DFT results

[optB88-vdW] tetragonal TaNb2Ru9 in P4/mmm, #123: DOS within ~0.4 eV of EF = 1.109 states/eV per atom
[PBEsol] rhombohedral NaNbN2 in R-3m, #166: theoretical direct band gap = 1.326 eV
[MACE-MPA-0 (machine-learned potential)] tetragonal ZrSiO in P4/nmm, #129: VRH shear modulus G = 111.3 GPa, Hill-averaged Young's modulus = 284.2 GPa, elastic modulus C11 = 333.6 GPa, elastic modulus C12 = 178.5 GPa, elastic modulus C13 = 113.8 GPa, elastic modulus C33 = 429.4 GPa
[MACE-MPA-0 (machine-learned potential)] SrGeCrNbO6 in F-43m: mean atomic volume = 12.7 A^3/atom
[r2SCAN] AlB2-type hafnium diboride in P6/mmm, #191, -1.6% strain applied along the [0001] axis: DOS within ~0.2 eV of EF = 0.098 states/eV per atom, elastic strain energy = 3.401 meV per atom, axial stress under uniaxial loading (tensile positive) = -6.817 GPa
[PET-MAD-S 1.6 (machine-learned potential)] Cs3RbLi2In2Br12 in R3m (remark: without LO-TO splitting): highest phonon wavenumber at q = 0 (without LO–TO splitting) = 283 cm-1
[PBE] monoclinic IrNiGeSi in Pm, #6: theoretical bandgap = 0.00 eV
[rVV10] Sn4SiC3 in Pmm2, at 0.5 GPa: mean atomic volume = 19.3 A^3/atom